Computed values

PBE gives full-Heusler MnIr2Si a volume of 14 Å³ per atom. r2SCAN predicts that RhFe2Si (R-3m, rhombohedral) has a largest atomic moment of 2.96 μB, a magnetisation of 1.28 T, a size of the spin polarisation at Fermi level of 10 % and a lead of parallel spins over the best other order of 68 meV per magnetic atom. PBE predicts that Y3Si2C2 (Cmmm, orthorhombic) has a density of 4.39 g/cm³, an energy above competing phases of 69 meV/atom, a cohesive energy of 5.88 eV/atom and a states at Fermi level of 0.49 per eV per atom. r2SCAN gives ThOCN2 (C2/m, monoclinic) a formation energy of -1.7 eV per atom.